Simulation summary

HSE06 on r2SCAN geometries run on amorphous InGaZnO₄ with a low mass density of 5.53 g cm⁻³, Ga atom (bonded to 4 O; 3.45 Å from the defect) at an O vacancy holding one H (charge -1; as H on metal; the missing O was bonded to 2 In and 1 Ga; nearest metals Ga at 2.0 Å, In at 2.6 Å, In at 2.9 Å, Ga at 2.9 Å and Zn at 3.3 Å) (remark: such values missed their lab check; a learned potential made the glass; metals trap two of the electrons, and in HSE06 such forms are almost never as stable as charge +1) finished: quadrupole coupling C_Q of ⁷¹Ga = 10.4 MHz